DFT results

Crystal  Space group  Method  Result
PrRu4Sb12  Im-3  r2SCAN meta-GGA  per-atom electron population of the occupied Pr(5d) states 2.1; praseodymium 5d band centre (filled states only, Fermi level at zero) -2.62 eV; per-atom electron population of the occupied Ru(4d) states 7.6; ruthenium 4d band centre (filled states only, Fermi level at zero) -1.89 eV; per-atom electron population of the occupied Sb(5s) states 1.6; antimony 5s band centre (filled states only, Fermi level at zero) -9.08 eV
Ti4GeSi3  No. 11  r2SCAN meta-GGA  per-atom electron population of the occupied Si(3p) states 3.0; silicon 3p band centre (filled states only, Fermi level at zero) -3.95 eV
C2H4K2N2O5  No. 14  r2SCAN+rVV10  per-atom electron population of the occupied N(2p) states 2.6; N 2p-band center vs. VBM (occupied states) -5.50 eV; per-atom electron population of the occupied H(1s) states 0.5; H 1s-band center vs. VBM (occupied states) -6.69 eV
BaAgCoF6  No. 1  r2SCAN+U  per-atom electron population of the occupied F(2p) states 5.7; F 2p-band center vs. VBM (occupied states) -2.95 eV
Y3BBi  Pm-3m  r2SCAN+rVV10  per-atom electron population of the occupied Bi(6p) states 3.8; bismuth 6p band centre (filled states only, Fermi level at zero) -3.24 eV
C9H3BrOS2  No. 2  r2SCAN+rVV10  per-atom electron population of the occupied C(2p) states 2.7; C 2p-band center vs. VBM (occupied states) -5.04 eV; per-atom electron population of the occupied H(1s) states 0.7; H 1s-band center vs. VBM (occupied states) -6.88 eV; per-atom electron population of the occupied O(2p) states 4.6; O 2p-band center vs. VBM (occupied states) -3.73 eV
Rb2UPuO6  No. 225  r2SCAN+U  per-atom electron population of the occupied Rb(4p) states 5.9; Rb 4p-band center vs. VBM (occupied states) -9.54 eV; per-atom electron population of the occupied U(6d) states 1.8; U 6d-band center vs. VBM (occupied states) -3.56 eV; per-atom electron population of the occupied U(5f) states 2.4; U 5f-band center vs. VBM (occupied states) -2.45 eV
Sc4FeBi  No. 15  r2SCAN meta-GGA  per-atom electron population of the occupied Bi(6p) states 4.0; bismuth 6p band centre (filled states only, Fermi level at zero) -3.19 eV
In2GaAlTe4  No. 5  r2SCAN+rVV10  per-atom electron population of the occupied In(5s) states 1.8; In 5s-band center vs. VBM (occupied states) -3.63 eV; per-atom electron population of the occupied In(5p) states 1.2; per-atom electron population of the occupied Ga(4s) states 1.2; Ga 4s-band center vs. VBM (occupied states) -7.20 eV; per-atom electron population of the occupied Ga(4p) states 1.9
YPt8P2  No. 12  r2SCAN meta-GGA  per-atom electron population of the occupied Y(4d) states 1.9; yttrium 4d band centre (filled states only, Fermi level at zero) -3.48 eV; per-atom electron population of the occupied Pt(5d) states 8.9; platinum 5d band centre (filled states only, Fermi level at zero) -3.64 eV; per-atom electron population of the occupied P(3p) states 3.4; phosphorus 3p band centre (filled states only, Fermi level at zero) -6.33 eV
Cm(OH)2Cl  No. 11  r2SCAN meta-GGA  per-atom electron population of the occupied H(1s) states 0.3; H 1s-band center vs. VBM (occupied states) -5.74 eV; per-atom electron population of the occupied Cl(3p) states 5.5; Cl 3p-band center vs. VBM (occupied states) -1.97 eV
CaMgAuAl  No. 12  r2SCAN meta-GGA  per-atom electron population of the occupied Au(5d) states 9.7; gold 5d band centre (filled states only, Fermi level at zero) -5.33 eV; per-atom electron population of the occupied Al(3p) states 2.8; aluminum 3p band centre (filled states only, Fermi level at zero) -2.68 eV
SrAl2Br8  No. 13  r2SCAN+rVV10  per-atom electron population of the occupied Al(3p) states 1.6; per-atom electron population of the occupied Br(4p) states 5.5; Br 4p-band center vs. VBM (occupied states) -1.41 eV
LaCu3  No. 59  r2SCAN meta-GGA  per-atom electron population of the occupied La(5d) states 2.4; lanthanum 5d band centre (filled states only, Fermi level at zero) -2.20 eV; per-atom electron population of the occupied La(4f) states 0.2; lanthanum 4f band centre (filled states only, Fermi level at zero) -2.12 eV; per-atom electron population of the occupied Cu(3d) states 9.7; copper 3d band centre (filled states only, Fermi level at zero) -3.21 eV
CaNi4SbP2  No. 123  r2SCAN meta-GGA  per-atom electron population of the occupied Ni(3d) states 9.0; nickel 3d band centre (filled states only, Fermi level at zero) -2.13 eV; per-atom electron population of the occupied Sb(5s) states 1.6; antimony 5s band centre (filled states only, Fermi level at zero) -10.56 eV; per-atom electron population of the occupied Sb(5p) states 3.7; antimony 5p band centre (filled states only, Fermi level at zero) -4.35 eV
Y2ScRhAl3Ge2  No. 38  r2SCAN meta-GGA  per-atom electron population of the occupied Al(3p) states 2.2; aluminum 3p band centre (filled states only, Fermi level at zero) -3.64 eV; per-atom electron population of the occupied Ge(4s) states 1.3; germanium 4s band centre (filled states only, Fermi level at zero) -9.31 eV; per-atom electron population of the occupied Ge(4p) states 3.1; germanium 4p band centre (filled states only, Fermi level at zero) -3.18 eV
PbHgBr4  No. 12  r2SCAN+rVV10  per-atom electron population of the occupied Pb(6s) states 2.0; Pb 6s-band center vs. VBM (occupied states) -6.46 eV; per-atom electron population of the occupied Pb(6p) states 1.4; per-atom electron population of the occupied Hg(5d) states 10; Hg 5d-band center vs. VBM (occupied states) -5.78 eV; per-atom electron population of the occupied Br(4p) states 5.4
FeRu6P4  No. 187  r2SCAN meta-GGA  per-atom electron population of the occupied Fe(3d) states 6.4; iron 3d band centre (filled states only, Fermi level at zero) -3.92 eV; per-atom electron population of the occupied Ru(4d) states 7.3; ruthenium 4d band centre (filled states only, Fermi level at zero) -2.98 eV; per-atom electron population of the occupied P(3p) states 3.4; phosphorus 3p band centre (filled states only, Fermi level at zero) -5.38 eV
Na3TaSe2S2  No. 42  r2SCAN+rVV10  per-atom electron population of the occupied Ta(5d) states 3.6; per-atom electron population of the occupied Se(4p) states 4.8; Se 4p-band center vs. VBM (occupied states) -1.78 eV; per-atom electron population of the occupied S(3p) states 4.8; S 3p-band center vs. VBM (occupied states) -2.25 eV
BiGaAl2Se6  No. 15  r2SCAN+rVV10  per-atom electron population of the occupied Al(3p) states 1.7; per-atom electron population of the occupied Se(4p) states 4.5; Se 4p-band center vs. VBM (occupied states) -2.35 eV
Fr2NaRuF6  No. 225  r2SCAN meta-GGA  per-atom electron population of the occupied Ru(4d) states 6.1; Ru 4d-band center vs. VBM (occupied states) -2.25 eV; per-atom electron population of the occupied F(2p) states 5.7; F 2p-band center vs. VBM (occupied states) -4.93 eV
TiVGa  P4/nmm  r2SCAN meta-GGA  per-atom electron population of the occupied Ti(3d) states 2.9; titanium 3d band centre (filled states only, Fermi level at zero) -1.50 eV; per-atom electron population of the occupied V(3d) states 4.0; vanadium 3d band centre (filled states only, Fermi level at zero) -1.48 eV; per-atom electron population of the occupied Ga(4s) states 1.2; gallium 4s band centre (filled states only, Fermi level at zero) -7.00 eV
MgAl2  No. 141  r2SCAN meta-GGA  per-atom electron population of the occupied Al(3p) states 2.5; aluminum 3p band centre (filled states only, Fermi level at zero) -3.66 eV
SnBF4  No. 14  r2SCAN meta-GGA  per-atom electron population of the occupied Sn(5s) states 1.7; tin 5s band centre (filled states only, Fermi level at zero) -6.13 eV; per-atom electron population of the occupied Sn(5p) states 1.5; tin 5p band centre (filled states only, Fermi level at zero) -2.94 eV; per-atom electron population of the occupied B(2p) states 0.8; boron 2p band centre (filled states only, Fermi level at zero) -8.47 eV